Simulation summary

| crystal | case | functional | remark | PL band width W(0 K) for electron capture by the -4 state [eV] |
|---|---|---|---|---|
| m-HfO₂ | As substitutional on Hf (AsHf), N↑ − N↓ equivalent to 1 μB at q = -4 and 0 μB at q = -5 | DD-r²SCAN | it has rearranged away from the named sites; one charge is never the lowest (negative U); such values missed their lab check | 0.44 |